1. the reaction MoF5* → MoF4* + F* on Mo(110) precovered with 3.6 C2H5 per nm², 1.12 nm² cell: optB88-vdW//rev-vdW-DF2 (remark: the same calculation in rev-vdW-DF2 missed its lab check on clean surfaces' barriers; the clean surface's value is doubtful) TS energy shift, covered minus clean surface, gas-referenced -0.09 eV
2. Rh(CH2CHCH2)(CO)2* dissociation into Rh(CO)2* and CH2CHCH2* on Rh(211) with 7.5 preadsorbed NH per nm², in-plane cell area 1.07 nm²: optB88-vdW//rev-vdW-DF2 (remark: the same calculation in rev-vdW-DF2 missed its lab check on clean surfaces' barriers; the layer rearranges into a higher form than its reference, and a lower one may exist; the clean surface's value is doubtful) TS energy shift, covered minus clean surface, gas-referenced 2.47 eV
3. the reaction N2H4* → NH2NH* + H* on Ir(111) precovered with 3.1 acac per nm², 1.61 nm² cell, acac: acetylacetonate: r²SCAN+rVV10//rev-vdW-DF2 (remark: the same calculation in rev-vdW-DF2 missed its lab check on clean surfaces' barriers; the layer has a lower arrangement that the search missed; the barrier may be too high, as the path starts above the reactants' lowest state; the search may have missed a lower arrangement of the layer; the clean surface's cell may differ in width) TS energy shift, covered minus clean surface, gas-referenced 0.35 eV